Q: What does LDA give for trigonal indium selenide In2Se (space group P-3m1, No. 164)?
A: The volume is 25.9 Å³/atom.